Computed values

BaBOF3 [P21] by DFT-PBE -> mass per unit volume 4.49 g/cm³, ΔE vs. competing phases -17 meV atom⁻¹, E_coh 5.74 eV atom⁻¹
Hg2As2PBr [C2/c] by r2SCAN+rVV10 -> mass per unit volume 7.52 g/cm³, ΔE vs. competing phases -6 meV atom⁻¹, E_coh 2.32 eV atom⁻¹
KNaSi8 [P3m1] by r2SCAN+rVV10 -> mass per unit volume 1.99 g/cm³, ΔE vs. competing phases 95 meV atom⁻¹, E_coh 4.02 eV atom⁻¹
CdZrF6 [Fm-3m] by DFT-PBE -> mass per unit volume 3.37 g/cm³, ΔE vs. competing phases -51 meV atom⁻¹, E_coh 4.92 eV atom⁻¹
delafossite LaCuO2 by DFT-r2SCAN -> mass per unit volume 5.38 g/cm³, ΔE vs. competing phases 19 meV atom⁻¹
BiIrBr [P-3m1] by r2SCAN+D4 -> mass per unit volume 10.03 g/cm³, ΔE vs. competing phases 412 meV atom⁻¹
RbLi2Au2 [I4/mmm] by DFT-r2SCAN -> mass per unit volume 6.87 g/cm³, E_coh 2.51 eV atom⁻¹, N(E_F) 0.38 per eV per atom
monoclinic iron(III) phosphate [P21/c] by r2SCAN+U -> mass per unit volume 2.99 g/cm³, ΔE vs. competing phases 8 meV atom⁻¹ [experiment: density 3.049 g/cm³ (γ, crystal structure)]
BaNb2V2O11 [R-3m] by DFT-r2SCAN -> mass per unit volume 3.96 g/cm³, ΔE vs. competing phases -19 meV atom⁻¹, E_coh 6.35 eV atom⁻¹
Cr2SiO4 [Fddd], no spin by r2SCAN+U -> mass per unit volume 4.43 g/cm³, N(E_F) 0.664 per eV per atom
Tl2AgVO4 [P21/m] by r2SCAN+rVV10 -> mass per unit volume 7.86 g/cm³, ΔE vs. competing phases 33 meV atom⁻¹, E_coh 4.56 eV atom⁻¹
CdSeO3 [Pnma] by r2SCAN+rVV10 -> mass per unit volume 5.94 g/cm³, ΔE vs. competing phases -69 meV atom⁻¹, E_coh 3.69 eV atom⁻¹
ScCoAl [Cmcm] by DFT-PBE -> mass per unit volume 4.71 g/cm³, ΔE vs. competing phases 2 meV atom⁻¹, E_coh 4.69 eV atom⁻¹, N(E_F) 0.92 per eV per atom
Ni2BeSi [Fm-3m] by DFT-PBE -> mass per unit volume 6.36 g/cm³, ΔE vs. competing phases -38 meV atom⁻¹, E_coh 4.97 eV atom⁻¹, N(E_F) 0.42 per eV per atom
LiF·2H2O [Pna21] by DFT-r2SCAN -> mass per unit volume 1.48 g/cm³, ΔE vs. competing phases 37 meV atom⁻¹, E_coh 3.72 eV atom⁻¹
RbFeSiO4 [P63] by DFT-PBE -> mass per unit volume 3.31 g/cm³, E_coh 5.34 eV atom⁻¹
UMoB4 [Cmmm] by DFT-PBEsol -> mass per unit volume 10.24 g/cm³, N(E_F) 0.90 per eV per atom
zinc(II) oxalate (ZnC2O4) [P21/c] by DFT-r2SCAN -> mass per unit volume 3.50 g/cm³, ΔE vs. competing phases 81 meV atom⁻¹, E_coh 5.35 eV atom⁻¹
NH4FeBr3 [P1] by r2SCAN+rVV10 -> mass per unit volume 3.61 g/cm³, ΔE vs. competing phases 2 meV atom⁻¹, E_coh 3.24 eV atom⁻¹
FeAs3O6 [R3c] by r2SCAN+U -> mass per unit volume 4.29 g/cm³
calcium indium sulfide (CaIn2S4) [R-3m] by DFT-r2SCAN -> mass per unit volume 3.60 g/cm³, ΔE vs. competing phases 36 meV atom⁻¹, E_coh 3.89 eV atom⁻¹ [experiment: CaIn2S4 (spinel, Fd-3m): density 4.198 g/cm³ (X-ray density)]
AgUF6 [P42/mcm] by DFT-r2SCAN -> mass per unit volume 6.36 g/cm³, E_coh 4.87 eV atom⁻¹
Na5Cu2Ni3O10 [P-1] by r2SCAN+U -> mass per unit volume 4.85 g/cm³, ΔE vs. competing phases 21 meV atom⁻¹
HfSn(PO4)2 [P1] by DFT-PBE -> mass per unit volume 4.27 g/cm³, ΔE vs. competing phases -3 meV atom⁻¹, E_coh 5.90 eV atom⁻¹
TlLaHf2S6 [Pmc21] by r2SCAN+rVV10 -> mass per unit volume 6.39 g/cm³, ΔE vs. competing phases 37 meV atom⁻¹, E_coh 5.62 eV atom⁻¹
LaTiAsO [P4/nmm] by DFT-r2SCAN -> mass per unit volume 5.88 g/cm³, ΔE vs. competing phases 67 meV atom⁻¹, N(E_F) 0.54 per eV per atom
Cs2HgGeO4 [C2] by r2SCAN+rVV10 -> mass per unit volume 6.47 g/cm³, E_coh 3.78 eV atom⁻¹
Li3MnN2 [Ibam] by DFT-r2SCAN -> mass per unit volume 3.12 g/cm³, E_coh 3.53 eV atom⁻¹, N(E_F) 0.058 per eV per atom [experiment: Li3MnN2 (cubic, CaF2-type superstructure): density 3.07 g/cm³ (X-ray diffraction)]
Hf2Ta3C4N [I4/mmm] by DFT-r2SCAN -> mass per unit volume 13.92 g/cm³, E_coh 8.14 eV atom⁻¹, N(E_F) 0.29 per eV per atom
Na2IrO4 [P-1] by DFT-r2SCAN -> mass per unit volume 5.37 g/cm³, ΔE vs. competing phases 26 meV atom⁻¹, E_coh 4.20 eV atom⁻¹
Li4FeO5 [P-1] by DFT-r2SCAN -> mass per unit volume 3.28 g/cm³, ΔE vs. competing phases 66 meV atom⁻¹, E_coh 4.27 eV atom⁻¹
Ba2LaSbO6 [R-3] by DFT-r2SCAN -> mass per unit volume 6.49 g/cm³, ΔE vs. competing phases -91 meV atom⁻¹, E_coh 5.62 eV atom⁻¹